Computed values

Task: estimate the rev-vdW-DF2 result for Zr on Se's site in free-standing monolayer 1T-ZrSe2 (remark: a carrier spreads over the cell; the same atoms are lower as another defect; such values missed their lab check).
Answer: charge-state transition level (2+/+) referenced to the VBM 0.06 eV, charge-state transition level (2+/+) under the CBM 0.40 eV and vacuum-aligned ε(+2/+1) -5.71 eV